We ran DFT (PBEsol) on Sr2PdAg (P4/mmm, tetragonal) (remark: without LO-TO splitting) and found that its top optical phonon is 144 cm-1.